At the r2SCAN meta-GGA level, ZrSnO4 (I41/a) (remark: doubtful: the cell and its end members may not have kept one structure) shows an energy of mixing from SnO2 and ZrO2 in the P42/nmc structure of -20.59 meV/atom.